Within HSE06, the +2 charge state of a peroxide created by self-trapping of holes in a-Ga-Zn-O (Ga-to-Zn ratio of 1 to 5) (on atoms no more than a few Å from an O site at the VB top that originally had 1.89 Å, 1.90 Å and 1.92 Å bonds to Zn) (remark: a learned potential made the glass; not checked against measurements, and a related check on crystals missed; a single hole may be bound too weakly; one site in one model) is found to have an effective correlation energy U of -0.15 eV. SiH3Cl* → SiH3* + Cl* on the Ni/Si-terminated NiSi(010) surface (lattice parameters b < a < c) was studied in r2SCAN+rVV10//rev-vdW-DF2 (remark: the same calculation in rev-vdW-DF2 missed its lab check), where its activation barrier from the adsorbed reactant equals 0.19 eV and its energy of the transition state relative to the gas-phase reactant equals -0.95 eV.